Computed values

Formula; Method; Remark; High-frequency relative permittivity (ε_∞); Zero-frequency dielectric constant
amorphous TiO2–ZrO2 (71 mol% TiO2, 29 mol% ZrO2); r2SCAN+rVV10; a learned potential made the glass; 5.30; 27.9
amorphous Si0.88Zr0.12O0.41N1.06; r2SCAN+rVV10; a learned potential made the glass; 4.03; 9.37
amorphous SiO2–P2O5 (96.9 mol% SiO2, 3.1 mol% P2O5); r2SCAN+rVV10; a learned potential made the glass; 2.16; 3.95
amorphous HfO2–BaO–TiO2 (51 mol% HfO2, 28 mol% BaO, 21 mol% TiO2); r2SCAN+rVV10; a learned potential made the glass; 3.96; 18.2
amorphous As7Se60S33 (at.%); r2SCAN+rVV10; a learned potential made the glass; 6.06; 7.01
amorphous In2O3–ZnO–ZrO2 (25 mol% In2O3, 46.2 mol% ZnO, 28.7 mol% ZrO2); r2SCAN+rVV10; a learned potential made the glass; 4.36; 17.9
amorphous Ge84Al16 oxide; r2SCAN+rVV10; a learned potential made the glass; 2.66; 6.57
amorphous Ge22Sb22Se56; r2SCAN+rVV10; a learned potential made the glass; 10.7; 24.6